orthorhombic WCoPt (Imm2)
functional: DFT (r2SCAN)
density of states at the Fermi energy including spin-orbit interaction: 0.56 per eV per atom
cohesive energy including spin-orbit coupling: 5.86 eV/atom

MgAu2Zn3 (Immm)
functional: DFT (r2SCAN)
density of states at the Fermi energy including spin-orbit interaction: 0.28 per eV per atom

tetragonal Nb₂Pd₉Pt (P4/mmm)
functional: DFT (r2SCAN)
density of states at the Fermi energy including spin-orbit interaction: 0.36 per eV per atom

tetragonal La₂Pt₃AuSn₄ (P4̄m2)
functional: DFT (r2SCAN)
density of states at the Fermi energy including spin-orbit interaction: 0.41 per eV per atom

monoclinic Tm₂YIn₃Te₆ (C2/m)
functional: r2SCAN+rVV10
density of states at the Fermi energy including spin-orbit interaction: 0.013 per eV per atom

monoclinic Y₄BiPTe₂ (P2/m)
functional: r2SCAN+rVV10
density of states at the Fermi energy including spin-orbit interaction: 0.41 per eV per atom

rhombohedral Ag₆SbBr₁₂ (R3̄)
functional: r2SCAN+rVV10
density of states at the Fermi energy including spin-orbit interaction: 0.37 per eV per atom

cubic Ca₆Bi₂ON (Fm3̄m)
functional: DFT (r2SCAN)
density of states at the Fermi energy including spin-orbit interaction: 0.23 per eV per atom

orthorhombic VPt₂ (Cmcm)
functional: DFT (r2SCAN)
density of states at the Fermi energy including spin-orbit interaction: 0.66 per eV per atom
cohesive energy including spin-orbit coupling: 5.53 eV/atom

tetragonal FeNi₂Pt (P4/mmm)
functional: DFT (r2SCAN)
density of states at the Fermi energy including spin-orbit interaction: 0.55 per eV per atom
cohesive energy including spin-orbit coupling: 4.96 eV/atom

cubic LiMgPtSb (F4̄3m)
functional: DFT (r2SCAN)
density of states at the Fermi energy including spin-orbit interaction: 0.08 per eV per atom

orthorhombic Ag₃SiTe₄ (Pmn2₁)
functional: r2SCAN+rVV10
density of states at the Fermi energy including spin-orbit interaction: 0.43 per eV per atom